When B2AsSb in R3m, No. 160 (+1.5% uniaxial strain along [1-100]) is calculated with PET-MAD-S 1.6 (machine-learned potential), the volume is 16.0 Å³ per atom. We ran DFT (r2SCAN) on Zr2AgAuZn2 in P-6m2 and found that its lattice constant a is 4.551 Å, its lattice constant c is 5.922 Å, its density is 9.663 g/cm³, its mean distance to the nearest neighbour is 2.727 Å, its shortest distance from Ag to its first shell of neighbours is 2.627 Å and its longest distance from Ag to its first shell of neighbours is 3.024 Å. We ran DFT-PBEsol on In4PN3 in Cm (remark: without LO-TO splitting) and found that its top optical phonon is 508 cm⁻¹. We ran DFT (r2SCAN) on LaPdSi in P-6m2, No. 187 and found that its density of states within about 0.2 eV of the Fermi level is 0.689 states/eV per atom and its mean Fermi velocity is 4.118 10⁵ m/s. When GaAl3PN2As in Pm, No. 6 is calculated with DFT (r2SCAN), the volume is 15.4 Å³ per atom. When cubic Sr2Si in Fm-3m, No. 225 (+1.6% biaxial strain in the (001) plane, other dimensions held) is calculated with vdW-DF-cx, the energy relative to the unstrained cell is 4.416 meV/atom and the mean in-plane stress, positive in tension is 1.205 GPa. We ran DFT (r2SCAN) on AgCuInGaTe4 in I-4, No. 82 and found that its energy of formation is -0.35 eV per atom. When MoNi5 in P-62m, No. 189 is calculated with PET-OMat-S (machine-learned potential), the volume is 11.5 Å³ per atom.